First-principles data

Ta2VN3 (space group P-62c, No. 190)
functional: OFR2
formation energy: -1.31 eV/atom

Rb2K2Sr3CaSb4 (space group Fmm2)
functional: r2SCAN+D3(BJ)
remark: doubtful: it includes the strain energy of another functional's geometry
formation energy: -0.96 eV/atom

BeZnS2 (space group P-4m2, No. 115)
functional: SCAN
formation energy: -1.08 eV/atom

Sr2AsCl (space group R-3m, No. 166)
functional: optB88-vdW
formation energy: -1.89 eV/atom

TiIr2In (space group I4/mmm, No. 139)
functional: PBEsol
formation energy: -0.56 eV/atom

MgAg2SnS4 (space group I-4, No. 82)
functional: vdW-DF-cx
formation energy: -0.65 eV/atom

tetradymite Te2Bi2S
functional: LDA
formation energy: -0.30 eV/atom

HfZr3Ru4Sb4 (space group P-43m, No. 215)
functional: LDA
formation energy: -0.57 eV/atom

Ti6CSb2 (space group P-62m, No. 189)
functional: r2SCAN-L
remark: doubtful: it includes the strain energy of another functional's geometry
formation energy: -0.47 eV/atom

Ag4CuAu3Sb4 (space group I-42m, No. 121)
functional: HSE06
formation energy: 0.00 eV/atom

Rh3Pt6ZnCd2 (space group C2/m, No. 12)
functional: r2SCAN
formation energy: -0.24 eV/atom

CaPdGa2Si (space group Imm2)
functional: HSE06
remark: doubtful: it includes the strain energy of another functional's geometry
formation energy: -0.63 eV/atom